Calculated properties

r2SCAN+rVV10 run on Ra3Sr3Sb2N2 (P63/mmc, #194) finished: atomic volume = 31 Å3/atom
DFT-r2SCAN run on Ti5ON4 (Immm, #71) finished: r2SCAN Fermi-surface spread of the superconducting gap Δ_k, including any spin-orbit correction = 33 %, London magnetic penetration depth of the defect-free crystal (r2SCAN plus any SOC correction) = 40 nm, ξ_clean (r²SCAN, incl. spin-orbit coupling correction, if any) = 14 nm, r2SCAN λ⟨ω²⟩ with spin-orbit correction where applied = 1374 meV², r2SCAN logarithmically averaged phonon energy ħω_log, with the spin-orbit coupling correction if any = 26.7 meV
ensemble Monte Carlo (on r2SCAN's valleys corrected by HSE06) run on sodium magnesium tin sulfide (Na2MgSn2S6) (C2/m, #12) finished: electron drift velocity under an applied field of 100 kV/cm = 0.36 10⁷ cm/s
DFT-r2SCAN run on La2GaN3 (C2/c), (010) surface finished: surface formation energy = 1.1 J m⁻²